formula; symmetry; theory; B0 [GPa]
GaAl5P6; Pmm2; DFT-r2SCAN; 91